DFT results

V2Au in #12, -2.4% [001] uniaxial strain / GGA-PBEsol (remark: without LO-TO splitting) / top optical phonon: 313 cm⁻¹
LaInS2 in R-3m / GGA-PBEsol / hole mass (harmonic mean over directions): 0.354 m_e / shear modulus (Hill average): 20.60 GPa / Young's modulus (Hill average): 53.41 GPa / elastic constant C11: 73.92 GPa / elastic constant C12: 25.90 GPa
NbTi3Si4 in #6 / GGA-PBEsol / energy of formation: -0.81 eV per atom
SrCu3S4 in #65 / r²SCAN / volume: 22.0 Å³ per atom
MnIn in #191, +2% [11-20] uniaxial strain / optB86b-vdW / density of states within about 0.2 eV of the Fermi level: 1.234 states/eV per atom / spin polarisation near the Fermi level: -54.06 % / largest spin moment on one atom: 3.176 μB
Ca2In2S5 in #164, +0.8% (0001) biaxial strain / HSE06+D3 / computed smallest direct gap: 1.641 eV / energy relative to the unstrained cell: 0.979 meV/atom / mean in-plane stress, positive in tension: 0.794 GPa
YZn3InO6 in #160 / GGA-PBEsol / volume: 13.2 Å³ per atom
LaBN2 in R-3m / PET-MAD-S 1.6 (machine-learned potential) / energy of formation: -1.52 eV per atom
Cu2AsTe in #187, same cell size and shape as Pd2AsTe / r²SCAN / resistivity times mean free path, ρλ (in the basal plane): 10.40 10⁻¹⁶ Ω m² / resistivity times mean free path, ρλ (along c): 6.644 10⁻¹⁶ Ω m²
Zr2TiPtSi4 in #6, same cell size and shape as Zr2TiNiSi4 / LDA (remark: doubtful: the average over energy may be far from the value at the Fermi level itself, and can even change the other way) / density of states within about 0.2 eV of the Fermi level: 0.426 states/eV per atom
XeBr2 in #139 / HSE06+D3 / computed band gap: 3.42 eV
Hf2N2Te in #71 / GGA-PBEsol / energy of formation: -1.54 eV per atom
YScAs2 in #166 / PET-OMAD-S (machine-learned potential) / volume: 21.7 Å³ per atom
TaVTi4Ga2 in #139, +2% (001) biaxial strain / GGA-PBEsol (remark: without LO-TO splitting) / top optical phonon: 277 cm⁻¹
WNbC2 in #160 / r²SCAN / volume: 10.9 Å³ per atom
PdInSn in P42/mmc / GGA-PBEsol / density of states within about 0.2 eV of the Fermi level: 0.351 states/eV per atom / Drude plasma energy (mean over directions): 6.315 eV / Drude plasma energy (in the basal plane): 6.374 eV / Drude plasma energy (along c): 6.195 eV / resistivity times mean free path, ρλ (mean over directions): 12.72 10⁻¹⁶ Ω m² / resistivity times mean free path, ρλ (in the basal plane): 12.41 10⁻¹⁶ Ω m²
Ti6HfAl in #187, -0.5% (0001) biaxial strain / HSE (remark: without LO-TO splitting) / top optical phonon: 290 cm⁻¹
RuPt4 in #166 / MACE-MPA-0 (machine-learned potential) (remark: without LO-TO splitting) / top optical phonon: 203 cm⁻¹
YScF6 in Fm-3m / r²SCAN (remark: doubtful) / hole mass (harmonic mean over directions): 4.011 m_e
AgCuGa2O4 in #187, under 4.5 GPa pressure / HSE / computed band gap: 1.83 eV
In2AlGaN3As in #6 / r²SCAN / mean distance from Al to its 3 nearest neighbours: 1.931 Å / mean distance from Ga to its 3 nearest neighbours: 2.033 Å
ordered Hf0.25Ti0.75Zn in #139 / vdW-DF2 (remark: doubtful: it includes the strain energy of another functional's geometry) / energy of formation: -0.22 eV per atom
Al3PAsSb in #156 / PET-MAD-S 1.6 (machine-learned potential) / energy of formation: -0.48 eV per atom
AlNbO4 in #65 / MACE-MPA-0 (machine-learned potential) / elastic Debye temperature: 687.4 K
Cs2Al2P2S in #12 / HSE12s+SOC / bulk modulus: 30 GPa
Na2CdZn3AlGaO8 in #1 / r²SCAN / bulk modulus: 113 GPa
SnPbTi2O6 in #107 / LDA (remark: doubtful) / mean electron mass: 0.98 electron masses
VMoP2 in #26, 2/2 superlattice / GGA-PBEsol / density of states within about 0.4 eV of the Fermi level: 0.496 states/eV per atom / shear modulus (Hill average): 136.9 GPa / Young's modulus (Hill average): 337.9 GPa / Poisson's ratio (Hill average): 0.234 / longitudinal speed of sound in a polycrystal: 7.841 km/s / transverse speed of sound in a polycrystal: 4.619 km/s
VPdNi2Ge2 in #99 / HSE (remark: without LO-TO splitting) / top optical phonon: 298 cm⁻¹
Na2Bi2O2SSe in #99, +1.5% [001] uniaxial strain / HSE / computed band gap: 1.63 eV
CuInAl3GaO8 in #160 / evGW0@r2SCAN (remark: doubtful: a single step from semilocal orbitals may not be sound here) / computed band gap: 1.38 eV
CaMgSi in #62 / PET-OMAD-S (machine-learned potential) / shear modulus (Hill average): 39.29 GPa / Young's modulus (Hill average): 93.47 GPa / Poisson's ratio (Hill average): 0.190 / longitudinal speed of sound in a polycrystal: 6.679 km/s / transverse speed of sound in a polycrystal: 4.134 km/s / elastic Debye temperature: 482.4 K